First-principles data

compound & symmetry & case & functional & remark & magnetic moment per atom [μB per atom] \\
\hline
CuCoP2O7 & C2 & - & r2SCAN0 & - & 0.4 \\
FeNiPt6 & I4/mmm, no. 139 & - & rMS-RPBEl & - & 0.8 \\
L12 Fe3Ga & - & uniaxial strain ε = -0.75% along [111] & r2SCAN+rVV10 & - & 1.8 \\
NiSbU & P6_3/mmc, no. 194 & - & DFT (r2SCAN) & - & 1.0 \\
Co5Fe2Pd & R3m, no. 160 & - & DFT (PBEsol) & - & 1.7 \\
DyMnSb2 & P4/nmm, no. 129 & - & DFT (PBEsol) & - & 1.1 \\
CeO4W & C2/c, no. 15 & - & DFT (PBEsol) & - & 0.2 \\
CsPrS2 & R-3m & at 1 GPa & PBEsol+SOC & - & 0.5 \\
Co7Mo & P-6m2, no. 187 & - & DFT-LDA & - & 0.8 \\
HfMo2CrN4 & P3m1 & - & v2-sregTM & - & 0.3 \\
CoGeTi & P-62m, no. 189 & - & DFT (PBEsol) & - & 0.0 \\
Co5Cu & Cmmm, no. 65 & - & DFT (r2SCAN) & - & 1.5 \\
Co3Sc2Zr & P4/mmm, no. 123 & - & hybrid DFT (HSE06) & doubtful & 0.2 \\
GeLaMn2Si & I4mm, no. 107 & biaxial ε∥ = +1%, (001) plane & WC & - & 0.7 \\
Co5RhPt2 & P3m1 & - & DFT (PBEsol) & - & 1.2 \\
cesium hexafluoroosmate(V) & R-3m, no. 166 & +1% strain along [1-100], no Poisson relaxation & rVV10 & - & 0.4 \\
CoFe7 & Pmmm, no. 47 & - & rVV10 & - & 2.2 \\
TaNbVWTe8 & Cm & +4.5% biaxial strain in the (100) plane, other dimensions held & rVV10 & - & 0.2 \\
AuNi2Zn & P4/mmm, no. 123 & - & HISS & doubtful: the cell isn't fully relaxed & 0.5 \\
AgGdOS & P4/nmm, no. 129 & - & DFT (PBEsol) & - & 1.8 \\
CuKPS4 & I-4, no. 82 & - & DFT (PBEsol) & doubtful: the smearing may have much effect on the result & 0.1 \\
Tl2FeF5 & P4/mmm & - & DFT (r2SCAN) & - & 0.0 \\
Nb2PtV & P4_2/mmc, no. 131 & ferromagnetically ordered & DFT-LDA & - & 0.0 \\
zircon gadolinium vanadate & - & uniaxial strain ε = +1.5% along [110] & hybrid DFT (HSE06) & - & 1.2 \\